{"compound": "H interstitial in amorphous In-Ti-O (In:Ti = 5:1)", "method": "HSE06 (relaxed in HSE06)", "remark": "a learned potential made the glass; not checked against measurements; leaves out levels buried in the valence band; some of its traps are shallow in r2SCAN, and may ionise in a larger cell", "σ over sites of the occupied KS defect-level energy (q = -1, OH beside two trapped electrons) [eV]": 0.30}
{"compound": "H interstitial in amorphous In-Y-O (In:Y = 5:1)", "method": "DD-PBE0", "remark": "a learned potential made the glass; not checked against measurements; leaves out levels buried in the valence band; some of its traps are shallow in r2SCAN, and may ionise in a larger cell", "σ over sites of the occupied KS defect-level energy (q = -1, OH beside two trapped electrons) [eV]": 0.33}